First-principles data

r2SCAN+SOC gives neutral Te<sub>i</sub> in monoclinic Zn<sub>5</sub>SSe<sub>3</sub>Te (Cm) (30-site supercell, all Δμ = 0 relative to the elemental phases) (remark: doubtful: it includes the strain energy of another functional's geometry) a formation enthalpy of 3.0 eV.
HSE predicts that orthorhombic Sr<sub>2</sub>CuPAs (Cmc2<sub>1</sub>) (remark: doubtful: it includes the strain energy of another functional's geometry) has a formation energy per atom of -0.9 eV atom⁻¹.
DFT-LDA predicts that Al substituting for Zn (site 1 of 3) in Mg2Zn5O7 (C2/m) (1 in 15) (remark: doubtful: it includes the strain energy of another functional's geometry) has a substitution energy E<sub>sub</sub> of -2.1 eV.
PET-OMat-S (machine-learned potential) predicts that orthorhombic Ir<sub>4</sub>Co<sub>3</sub>Ru<sub>2</sub> (Imm2) has a polycrystalline shear modulus in the Voigt-Reuss-Hill approximation of 168.9 GPa, a Young's modulus (Voigt–Reuss–Hill average) of 405.7 GPa, an ω<sub>max</sub>(Γ) of the simulation cell of 227.9 cm^-1, a formation energy referenced to the I4/mmm phases of Ir<sub>4</sub>Co<sub>5</sub> and Ir<sub>4</sub>Ru<sub>5</sub> of 47.26 meV per atom, a Voigt-Reuss-Hill Poisson ratio ν<sub>VRH</sub> of 0.201 and a longitudinal wave speed c<sub>L</sub> in a polycrystal of 5.293 km s⁻¹.
r²SCAN gives the (100) surface of UBN (Cmcm) (3.5 Å film) a workfunction of 3.1 eV.
SevenNet-l3i5 (machine-learned potential) predicts that tetragonal Mg<sub>4</sub>Sc<sub>3</sub>Ag (P4/mmm) (remark: without LO-TO splitting) has a highest Γ-point phonon frequency of 234 cm^-1.
r²SCAN gives the (100) surface plane of monoclinic Cs<sub>3</sub>Rb<sub>2</sub>I<sub>5</sub> (C2/m) (15.3-Å-thick slab) a conduction band minimum below the vacuum level of 1.5 eV.
HSE gives monoclinic V<sub>3</sub>Co<sub>7</sub> (C2/m) a computed bandgap of 0.0 eV.
r²SCAN predicts that the (11-20) surface plane of rhombohedral Sr<sub>2</sub>NiGe (R3m) (8.4-Å-thick slab) has a workfunction of 2.8 eV.
r²SCAN predicts that Mg<sub>Al</sub> in monoclinic aluminum orthoniobate (P2/c) (1 of 8 replaced) has a computed maximum bandgap in the neighbourhood of the Fermi energy of 3.685 eV and a computed electronic gap between occupied and empty levels of 0.000 eV.
r²SCAN gives neutral V<sub>Sb</sub> (site 6 of 6) in orthorhombic InGa<sub>7</sub>Sb<sub>8</sub> (Pmm2) (32-site supercell, all Δμ = 0 relative to the elemental phases) a formation enthalpy of 3.2 eV.
HISS+SOC gives the (110) surface plane of cubic ScHfRuCo (F-43m) (6.7-Å-thick slab) (remark: doubtful: it includes the strain energy of another functional's geometry) an E<sub>surf</sub> of 2.5 J/m².
GGA-PBEsol gives a neutral Ca vacancy (next to 12 Ca) in Ca4La (R-3m) (35-atom cell) an average DOS within approximately ±0.4 eV of the Fermi level of 1.395 states/eV per atom.
r²SCAN gives tetragonal AlGaGe<sub>4</sub>Sb<sub>2</sub> (I-4) a formation energy per atom of 0.0 eV atom⁻¹.
r²SCAN predicts that neutral Y<sub>i</sub> in tetragonal YZrAs (I4/mmm) (30-site supercell, all Δμ = 0 relative to the elemental phases) has a formation enthalpy of 5.1 eV.
PBEsol+SOC predicts that the (10-11) surface of LaAl2C2 (P-3m1) (11.0 Å film) has an average DOS within approximately ±0.2 eV of the Fermi level of 0.279 states/eV per atom.